DFT results

Formula, Space group, Functional, net magnetic moment μ [μB per atom]
TaPd8, #139, DFT-r2SCAN, 0.0